When the N_C defect (site 2 of 2) in Si2CGe (No. 160) (substituted fraction x = 1/8) is calculated with GGA-PBEsol, the DOS within ~0.4 eV of EF is 0.232 states/eV per atom. When a (110)-cut slab of VFe (thickness of about 10 Å, with substitution of the outermost V by Co) is calculated with GGA-PBEsol (remark: doubtful), the calculated band gap is 0.00 eV. We ran GGA-PBEsol on the neutral V_I defect (next to 2 Cd and 1 Mg) in a sheet of MgCdI4 (36-atom simulation cell) and found that its thickness between the outermost atoms is 3.576 Å, its average nearest-neighbor outward relaxation at the defect site is 0.328 Å and its max. displacement of host atoms is 0.365 Å. We ran GGA-PBE on the Cu_Pt defect in FePtNi (No. 156) (25% Cu doping) and found that its DOS within ~0.4 eV of EF is 0.902 states/eV per atom, its spin polarization near the Fermi level is -52.71 %, its net spin magnetization integrated over the cell is 14.34 Bohr magnetons and its maximum local spin moment is 2.820 Bohr magnetons.